Task: estimate the DFT (r2SCAN) result for MgCN2 in R-3m (-3% uniaxial strain along [11-20]).
Answer: average volume per atom 10.6 Å³/atom

Task: estimate the DFT-PBEsol result for RuOs3Se8 in R-3, No. 148.
Answer: heat of formation -0.31 eV per atom